crystal; case; method; remark; result
amorphous InGaO_x (In/Ga = 2/1); "O atom (neighbours In at 2.16 Å (which has 5 O), In at 2.18 Å (4 O), In at 2.27 Å (5 O), In at 2.30 Å (6 O); 2.48 Å from the defect) at an O vacancy holding one H (charge +1; as H on metal; the missing O was bonded to 2 In and 1 Ga; nearest metals In at 1.9 Å, Ga at 2.0 Å, In at 2.5 Å, In at 3.4 Å and In at 3.4 Å)"; LAK on r²SCAN geometries; "such values missed their lab check; a learned potential made the glass"; "oxygen-17 quadrupolar coupling C_Q -1.84 MHz; asymmetry parameter η of the electric field gradient tensor 0.56"
the aqueous cleavage of the Si-N bond of Si(NH2)3-NH2 (a cluster model of silicon nitride) by HF2⁻; no further explicit waters, etchant at 1 mol/L, associative path; PBE0-D3(BJ)/SMD//B3LYP-D4; "this method missed its lab check; the change with temperature is unreliable; with so few waters the barrier may be far off; ωB97M-V's Si-N barriers are far below those from measured etch rates"; lg(k/s⁻¹) per bond from Eyring theory at 80 °C and c(etchant) = 1 mol/L 1.1